Computed values

| formula | system | theory | remark | local s spin magnetization inside the PAW sphere [electrons] | p contribution to the atom's net spin in its projector augmented-wave (PAW) sphere [electrons] | atomic d spin population ρd within the PAW radius [electrons] |
|---|---|---|---|---|---|---|
| amorphous InGaZnO4 (cooled at 270 K/ps) | Ga atom (neighbours O at 1.80, 1.83 and 1.90 Å; nearest metal In at 2.95 Å; 1.83 Å from the defect) with the most spin in its sphere at an O vacancy (charge +1; the missing O was bonded to 2 In and 1 Ga; nearest metals Ga at 1.8 Å, In at 2.0 Å, In at 2.5 Å, Ga at 3.5 Å and In at 3.5 Å) | HSE06 on r²SCAN geometries | a learned potential made the glass; this form is never the stable one in HSE06 | 0.115 | 0.115 | 0.007 |